DFT results

Compound	System	Theory	Remark	NQCC C_Q for ¹⁷O [MHz]
InGaZnO$_{4}$ in a low-density amorphous state at 5.24 g/cm³	O atom (bonded to 2 In and 2 Zn; 3.13 Å from the defect) at an O vacancy holding one H (charge +1; as H on metal; the missing O was bonded to 1 In, 1 Ga and 1 Zn; nearest metals Ga at 1.5 Å, Zn at 2.4 Å, In at 3.3 Å, Zn at 3.4 Å and Zn at 3.4 Å)	LAK on r2SCAN geometries	such values missed their lab check; a learned potential made the glass	2.76